First-principles data

Compound; System; Method; Remark; Result
Al–P bond cleavage in Al(OH)2(H2O)-PH2 (a cluster model of AlP) by HF in aqueous solution; 3 further explicit waters, etchant at 1 mol/L, a path on which the metal first binds the new group; r²SCAN-D4/SMD//B3LYP-D4; "this method missed its lab check; the change with temperature is unreliable; the metal has fewer neighbors than in many solids, so may react far more easily than its film; the metal may hold too few waters; ωB97M-V's barriers on metals are below measured ones"; log10 k (Eyring, per bond, k in s⁻¹, 80 °C, 1 M etchant) 7.3
amorphous Ga-Zn-O with Ga:Zn = 5:1; "O atom (bonded to 3 Ga; 2.54 Å from the defect) at an O vacancy (charge +2; the missing O was bonded to 2 Ga and 1 Zn; nearest metals Ga at 2.1 Å, Ga at 2.5 Å, Zn at 2.6 Å, Ga at 2.9 Å and Ga at 3.3 Å)"; r2SCAN meta-GGA; "such values missed their lab check; a learned potential made the glass; includes a lasting rearrangement of the glass"; "¹⁷O quadrupole coupling constant (C_Q) 5.87 MHz; asymmetry parameter of the nuclear quadrupole interaction 0.35"
SiH2I2* → SiH2I* + I* on the Si-terminated NbSi2(10-12) surface with 3.9 N(CH3)2/nm² preadsorbed; 1.53 nm² cell; harmonic transition-state theory on RPBE//rev-vdW-DF2; "the layer rearranges into a higher form than its reference, and a lower one may exist; any barrier to entering the layer is left out; only an estimate, as no saddle converged"; decadic logarithm of the reactive sticking coefficient at 300 °C in the absence of blocking by the layer -27.1
elementary step CNH* → CN* + H* at the Si/Ti-terminated (0001) surface of Ti5Si3; -; rev-vdW-DF2; the program warned about an electronic state; "N-H separation at the saddle point for the dissociating bond 1.22 angstrom; absolute value of the transition-state imaginary frequency, frozen slab 796 cm⁻¹; Bader charge on the adsorbate in the transition state (net) -2.24 e"
hydroxylated monoclinic ZrO2(001) surface (7.5 bridging OH/nm²); "C atom (in C9H17N2Zr; bonded to 3 H and N; C-N 1.45 Å; one of 2 alike) of the adsorbed product of the step O-H* + ZrCp(NMe2)3 → O-Zr(C5H5)(NMe2)2* + HNMe2, coverage 0.93 per nm²"; HSE06 ΔSCF on r²SCAN+rVV10 geometries; "its lab check passed, but had no case like this; the product may have lower forms"; C 1s binding energy (referenced to the vacuum level of the adsorbate-free surface, calibrated to one measured line) 289.80 eV
the aqueous oxidation of the Ge-Si bond of Ge(OH)3-SiH3 (a cluster model of SiGe) by H2O2 with F⁻; 3 further explicit waters, etchant at 1 mol/L, its parts already together, multistep oxidation; LC-ωPBE-D3(BJ)/SMD//B3LYP-D4; "this method missed its lab check; the change with temperature is unreliable; B3LYP-D4 and ωB97M-V disagree, so the saddle may be misplaced; ωB97M-V's barriers for Ge and SiGe are far above those from measured etch rates"; common logarithm of the transition-state theory (TST) rate per bond per second with 1 molar pre-associated etchant at 80 °C -2.1
AlN; Ir(Al) center, net spin 0 μB at charge +2 and 1 μB at charge +1; HISS; such values missed their lab check; "Franck–Condon energy EFC in final charge state +2, from the ground-state geometry of initial charge state +1 0.82 eV; mean number of phonons emitted (Huang–Rhys factor) on relaxing in charge state +2 from the charge +1 geometry 13; effective phonon energy at charge +2, +2/+1 configuration coordinate 53 meV; Franck–Condon energy EFC in final charge state +1, from the ground-state geometry of initial charge state +2 0.85 eV; mean number of phonons emitted (Huang–Rhys factor) on relaxing in charge state +1 from the charge +2 geometry 14; effective phonon energy at charge +1, +2/+1 configuration coordinate 54 meV"
Si dangling bond (backed by three Si) with added O near the interface of SiO2 on Si0.75Ge0.25(001) strained to Si; 0.8 Å into the Si0.75Ge0.25 from interface 2; HSE06 hybrid DFT; "one site in one model; the passivant also bonds to other atoms"; "M_tot (spin) for charge state -1 0.00 Bohr magnetons; nearest-neighbor distance of the O atom, to Si, charge state -1 1.599 angstrom; IAO atomic charge of O for the defect in charge state -1 -0.90 e"
anosovite-type Ta3N5; K(Ta) center, on the 8f site with 6 N neighbours at a mean 2.09 Å; HSE06 hybrid DFT; a further charge may be stable; highest stable defect charge state 4 e
polar orthorhombic (Pca2_1) Hf0.5Zr0.5O2, La on 6.25% of cation sites, Ce on 3.12% of cation sites, compensating O vacancies on 1.56% of O sites; stress-free, one quasi-random Zr15Hf14La2CeO63 cell; HSE06 on r²SCAN+rVV10 geometries; not checked against measurements; computed energy band gap (counting any defect levels) 4.0 eV
one Se atom on free-standing graphene with a divacancy whose 4 rim atoms each carry one H; -; HSE06-D3(BJ) on r²SCAN+rVV10 geometries; "barely checked against measurements; a lower state that displaces an atom of the sheet isn't counted"; Eb (most stable site, vs. free atom, positive when bound) 1.14 eV
gas-phase protolysis Pt(CH3O)(CH3)(cod) + CH3OH → Pt(CH3O)2(cod) + CH4; cod: 1,5-cyclooctadiene; ωB97X-D3(BJ); -; "ΔrS(298 K, 1 bar) -33.0 J/(mol K); reaction zero-point energy change ΔE_ZPE -2.4 kJ mol⁻¹"
GaP; Vac(Ga)–Si(Ga) complex, charge +1, spin 3/2, about Cs symmetry, nucleus: P with 3 Ga at 2.35 to 2.36 Å, with the most spin; r²SCAN on HSE06 geometries; the ground state is unsure; Voronoi atomic spin population ρ 0.639 electrons
Al2O3 on (0001) 4H-SiC; "Al atom (bonded to 1 O at 1.79 Å, 1 C at 1.99 Å and 2 Al at 2.57 to 2.59 Å; 1.2 Å from the defect's centre; 1.2 Å into the amorphous Al2O3 from the interface at the C face (000-1) of 4H-SiC) at an O vacancy (charge -1; spin moment 1 μB; 1.8 Å into the amorphous Al2O3 from the interface at the C face (000-1) of 4H-SiC) in a stack"; r²SCAN ΔSCF on HSE06 geometries; "atoms' shifts narrowly missed their lab check; one small model of the interface; the mean of any spin-split line; the frozen core made Al's shifts 12% off in test molecules"; ΔBE(Al 2p) vs. the interior mean of defect-free amorphous Al2O3 -2.75 eV
Sn_4 cluster supported on a WS2 monolayer; unreacted with the surface; HSE06+D3(BJ)//r²SCAN+rVV10; "the same calculation in r2SCAN+rVV10 missed its lab check; the flat form isn't level"; energy of the heaped or upright form relative to the flat-lying form 0.68 eV
CuCl(110); reaction Cu* + Cl* + 2 pyridine(g) → Cu vacancy + CuCl(py)2(g) (py = pyridine) at a top Cu atom (originally bonded to 3 Cl), 1.60 nm² cell; HSE06-D3(BJ)//r²SCAN+rVV10; "not checked against measurements; the whole slab distorted, so it may not be the real surface"; overall reaction energy per atom removed 0.66 eV
amorphous InGaZnO4 (cooled at 270 K/ps); "O atom (bonded to 1 In, 1 Ga and 1 Zn; 2.51 Å from the defect) at an O vacancy (charge +2; the missing O was bonded to 1 In, 1 Ga and 1 Zn; nearest metals Zn at 1.9 Å, In at 2.2 Å, Zn at 2.5 Å, Ga at 3.1 Å and Zn at 3.4 Å)"; r2SCAN meta-GGA; "such values missed their lab check; a learned potential made the glass; includes a lasting rearrangement of the glass"; "¹⁷O quadrupole coupling constant (C_Q) 5.37 MHz; asymmetry parameter of the nuclear quadrupole interaction 0.42"
bare (001) surface of C54-TiSi2; "surface Ti atom (bonded to 8 Si, and to C and Co of the adsorbate; 0.1 Å below the adsorbate-free surface's top heavy atom) beside reacted Co(CO)3(NO) (split into C3CoO3 (on Si and Ti), N (on Si and Ti) and O (on Si and Ti)), coverage 0.64 per nm²"; RPBE ΔSCF on r²SCAN+rVV10 geometries; "its lab check passed, but had no case like this; the thin slab distorts; the surface is metastable, as it has a lower form; its calibration, in a metal, may not carry over; other products may be lower"; BE(Ti 2p3/2) relative to the Fermi edge with single-line experimental calibration 453.88 eV
Y2O3 with an amorphous structure; one H2 molecule, at one cell's bottleneck, in a ring of 4 Y and 4 O atoms, centred 1 Å from the nearest atom of the undisturbed glass, closest contact H to O 1.61 Å; r²SCAN on r²SCAN+rVV10 geometries; "not checked against measurements; a learned potential made the glass; bonds of the glass change; for the intact gas, which may also react with the glass"; "percolation barrier for permeation through the glass, measured from the free gas 1.63 eV; migration barrier from the lowest-energy site to the highest saddle point on the most favorable path through the glass 1.26 eV"
GaAs; Vac(Ga)–B(Ga) complex, charge 0, spin 3/2, about Cs symmetry, nucleus: As with 3 Ga at 2.45 to 2.46 Å, 4.33 Å from the atom with the most spin; HSE06 hybrid DFT; the ground state is unsure; "Voronoi atomic spin population ρ 0.571 electrons; s-orbital spin population in the atom's PAW sphere 0.020 electrons; integrated p spin density inside the atomic PAW sphere 0.280 electrons"
CH3N* dissociation to CH3* and N* on Mo/Si-terminated t-MoSi2(110); -; r²SCAN+rVV10//rev-vdW-DF2; not checked against measurements; energy of reaction with all species adsorbed separately -0.11 eV
amorphous 5:1:6 indium-gallium-zinc oxide; O atom (bonded to 4 In at 2.16 to 2.24 Å), defect-free, quenched sample 6; HSE06 on r²SCAN geometries; "such values missed their lab check; a learned potential made the glass"; ¹⁷O quadrupole coupling constant (C_Q) -1.64 MHz
bare NiSi(010), in the setting Pnma, whose b is the shortest axis; intact adsorbed NMe3, coverage 0.89 per nm²; r²SCAN on r²SCAN+rVV10 geometries; "the thin slab distorts; the surface is metastable, as it has a lower form"; work function Φ of the adsorbate/substrate system 3.50 eV
fragmentation of adsorbed SiH3Cl into adsorbed SiH2Cl and one hydrogen adatom on the Si-terminated (112) face of tetragonal WSi2 with silicon predeposited at an areal density of 14.5 atoms/nm²; 1.24 nm² cell; r²SCAN+rVV10//rev-vdW-DF2; "not checked against measurements; the surface itself rearranges; the layer rearranges into a lower form than its reference; an adsorbed state may be short-lived; the search may have missed a lower arrangement of the layer"; energy of reaction with all species adsorbed separately -1.35 eV